According to r2SCAN+U, monoclinic LaCr4Am3O12 (Pm) has an n-type DOS effective mass of 3.8 m_0, a CB effective density of states at 300 K of 1.8e+20 per cm³, a gap to the next-higher conduction band in the same spin channel of 0.06 eV, an opposite-spin CB edge relative to the overall CB minimum of 1.60 eV, a mh of 4.4 m_0 and a valence-band density-of-states effective mass of 3.0 m_0.
According to DFT-r2SCAN, LiNdGeO4 (Pbcn) has an n-type DOS effective mass of 0.48 m_0, a CB effective density of states at 300 K of 8.3e+18 per cm³, a splitting between the lowest and second-lowest conduction bands of 0.41 eV, a mh of 3.7 m_0, a valence-band density-of-states effective mass of 4.3 m_0 and a VB effective density of states at 300 K of 2.3e+20 per cm³.
At the r2SCAN+rVV10 level, trigonal Mg3O(OH)4 (P-3m1) shows an n-type DOS effective mass of 0.46 m_0, a CB effective density of states at 300 K of 7.8e+18 per cm³, a splitting between the lowest and second-lowest conduction bands of 0.98 eV, a mh of 3.1 m_0, a valence-band density-of-states effective mass of 6.0 m_0 and a VB effective density of states at 300 K of 3.6e+20 per cm³.
According to r2SCAN+U, orthopyroxene MgMnSi2O6 has an n-type DOS effective mass of 0.47 m_0, a CB effective density of states at 300 K of 8e+18 per cm³, a gap to the next-higher conduction band in the same spin channel of 0.31 eV, a valence-band density-of-states effective mass of 26 m_0, a VB effective density of states at 300 K of 3.4e+21 per cm³ and a splitting between the top valence band and the next same-spin band of 0.00 eV.
According to DFT-r2SCAN, monoclinic LiPdF5 (C2/c) has an n-type DOS effective mass of 4.8 m_0, a CB effective density of states at 300 K of 2.7e+20 per cm³, a splitting between the lowest and second-lowest conduction bands of 1.75 eV, a mh of 7.1 m_0, a valence-band density-of-states effective mass of 6.9 m_0 and a VB effective density of states at 300 K of 4.6e+20 per cm³.
According to r2SCAN+rVV10, Tl2BrCl (P4/mmm) has an n-type DOS effective mass of 0.57 m_0, a CB effective density of states at 300 K of 1.1e+19 per cm³, a splitting between the lowest and second-lowest conduction bands of 0.11 eV, a mh of 0.41 m_0, a valence-band density-of-states effective mass of 0.65 m_0 and a VB effective density of states at 300 K of 1.3e+19 per cm³.
At the r2SCAN+rVV10 level, cubic Cs2AsBrCl6 (Fm-3m) shows an n-type DOS effective mass of 0.28 m_0, a CB effective density of states at 300 K of 3.8e+18 per cm³, a splitting between the lowest and second-lowest conduction bands of 4.58 eV, a mh of 0.81 m_0, a valence-band density-of-states effective mass of 7.7 m_0 and a VB effective density of states at 300 K of 5.4e+20 per cm³.
According to DFT-r2SCAN, monoclinic AgSi2BO6 (C2/c) has an n-type DOS effective mass of 0.62 m_0, a CB effective density of states at 300 K of 1.2e+19 per cm³, a splitting between the lowest and second-lowest conduction bands of 2.28 eV, a mh of 4.1 m_0, a valence-band density-of-states effective mass of 4.1 m_0 and a VB effective density of states at 300 K of 2.1e+20 per cm³.
According to r2SCAN+U+rVV10, monoclinic WF5 (C2/c) has an n-type DOS effective mass of 8.3 m_0, a CB effective density of states at 300 K of 6e+20 per cm³, a gap to the next-higher conduction band in the same spin channel of 0.45 eV, an opposite-spin CB edge relative to the overall CB minimum of 0.46 eV, a mh of 8.0 m_0 and a valence-band density-of-states effective mass of 10 m_0.
At the DFT-r2SCAN level, monoclinic KLiMgS2 (C2/m) shows an n-type DOS effective mass of 0.40 m_0, a CB effective density of states at 300 K of 6.2e+18 per cm³, a splitting between the lowest and second-lowest conduction bands of 1.52 eV, a mh of 3.2 m_0, a valence-band density-of-states effective mass of 5.5 m_0 and a VB effective density of states at 300 K of 3.2e+20 per cm³.
According to DFT-r2SCAN, orthorhombic Na4Au2AsP (Amm2) has an n-type DOS effective mass of 0.34 m_0, a CB effective density of states at 300 K of 4.9e+18 per cm³, a splitting between the lowest and second-lowest conduction bands of 0.45 eV, a mh of 0.41 m_0, a valence-band density-of-states effective mass of 1.2 m_0 and a VB effective density of states at 300 K of 3.5e+19 per cm³.
At the r2SCAN+U level, orthorhombic CsCoCl3·2H2O (Pcca) shows an n-type DOS effective mass of 20 m_0, a CB effective density of states at 300 K of 2.2e+21 per cm³, a gap to the next-higher conduction band in the same spin channel of 0.00 eV, a mh of 6.1 m_0, a valence-band density-of-states effective mass of 7.0 m_0 and a VB effective density of states at 300 K of 4.6e+20 per cm³.